Formula  System  Method  Remark  Result
silanol-terminated SiO$_2$ (α-cristobalite, (101) face) with 4.9 single ≡Si–OH sites per nm²  F atom (bonded to Ga) of intact adsorbed GaF3, at a coverage of 0.61/nm²  PBEsol ΔSCF on r2SCAN+rVV10 geometries  not checked against measurements  core-level F 1s binding-energy shift (relative to F bonded to Ga in gaseous GaF3) -1.91 eV
bare α-Al$_2$O$_3$ (0001) substrate  F atom (bonded to C; one of 3 alike) of intact adsorbed CF4, at a coverage of 0.73/nm²  PBEsol ΔSCF on r2SCAN+rVV10 geometries  not checked against measurements  core-level F 1s binding-energy shift (relative to F bonded to C in gaseous CF4) -0.13 eV